Simulation summary

Formula; Symmetry; System; Method; Remark; Work function [eV]
rhombohedral Ag1 B1 Pt2(11-20); R3m; film 9.1 angstroms in thickness; GGA-PBEsol; -; 5.00
Mg6Pt5Ag; -; (001) film, about 14 Å thick ({101} on the underlying tetragonal axes); HSE; -; 4.22
AlB2-type MgB2; P6/mmm; (10-11) surface, 8.5 Å film; optB86b-vdW; -; 3.68
tetragonal Fe1 Ni5(110); P4/mmm; film 3.5 angstroms in thickness; GGA-PBEsol; -; 5.00
orthorhombic Al2 B2 Co1 Mn2(100); Cmmm; film 5.7 angstroms in thickness; HSE; doubtful: the cells may differ in a second way, such as a distortion that only some of them made, so their differences needn't come from the stated change; 4.15
cubic Mn1 V3(110); Fm-3m; film 8.2 angstroms in thickness; MVS; -; 4.91
Pd6Au3In2Sb; Immm; (001) surface, 12.9 Å film; r²SCAN; -; 4.78
Cu1 Rh3 Zn2; -; (010)-oriented film, roughly 13 Å in thickness, corresponding to a {110} face of the cubic parent; HSEsol; -; 5.03
orthorhombic Rh2 Ta1(001); Pnma; film 12.3 angstroms in thickness; GGA-PBEsol; -; 4.18
orthorhombic Li2 O6 Ru1 Sn1(100); Pnn2; film 7.4 angstroms in thickness; GGA-PBEsol; -; 5.96
orthorhombic Cu3 Ni1 Pt1(110); Imm2; film 8.4 angstroms in thickness; HSE; -; 4.93
Zr4CSb2As; -; (11-20) film, about 7 Å thick, with Bi for the outermost Sb; HSE; -; 3.99
ScRu3Sn2; P-3m1; (10-10) surface, 11.7 Å film; GGA-PBEsol; -; 4.08
orthorhombic As1 Cu1 Se1(100); Pnma; film 17.4 angstroms in thickness; vdW-DF2; -; 4.70
tetragonal Ge1 Ru1 Si1(001); P4/nmm; film 10.7 angstroms in thickness; GGA-PBEsol; doubtful; 4.72
tetragonal Fe8 Sn1(001); I4/mmm; film 3.6 angstroms in thickness; GGA-PBEsol; -; 4.68
rhombohedral Pd1 Te1(11-20); R3m; film 5.5 angstroms in thickness; r²SCAN; -; 4.97
Y4CuZn2Ga; R-3m; (11-20) surface, 12.4 Å film; r²SCAN; -; 3.58
tetragonal Ni3 Ta2(100); P4/nmm; film 4.7 angstroms in thickness; BLYP; -; 3.45
CrB-type YGe(100); -; film 6.4 angstroms in thickness; PBEsol+D3(BJ); -; 3.83
hexagonal Te2 Zr1; P6₃mc; freestanding sheet, 3 monolayers; r2SCAN+D3(BJ); doubtful: the result may have an error that comes from the set-up or the analysis; 4.97
Ta2CS2; -; neutral S vacancy in a sheet, 35-atom cell; GGA-PBEsol; doubtful; 5.36
Mo2 Ti1; -; (110)-oriented film, approx. thickness 11 Å, Nb instead of the outermost Ti; HSE; -; 4.58
orthorhombic Fe3 N2(100); Pnma; film 8.5 angstroms in thickness; HISS; doubtful; 3.48
D019 MoCo₃(0001); P6₃/mmc; film 4.0 angstroms in thickness; GGA-PBEsol; -; 5.07
AgCu5; Cmmm; (010) surface, 10.9 Å film; r2SCAN+SOC; -; 4.57
PtZnIn; -; (110) film, about 11 Å thick, with Ga for the outermost In; MS0; doubtful: the k-mesh, or the interpolation on it, may be too coarse; 4.42
tetragonal Ge1 Mn1 Sr1(100); P4/nmm; film 4.0 angstroms in thickness; GGA-PBEsol; -; 3.47
tetragonal Mo3 W2(110); I4/mmm; film 4.4 angstroms in thickness; GGA-PBEsol; -; 4.56
hexagonal Ag3 Pt2 Sc3(10-10); P-62m; film 18.8 angstroms in thickness; SG4; -; 3.58
SrTiNiAs2; I-4m2; (100) surface, 5.9 Å film; HSE; -; 3.84
monoclinic Co2 Sc3 Si4(010); C2/m; film 7.8 angstroms in thickness; DFT-LDA; -; 4.14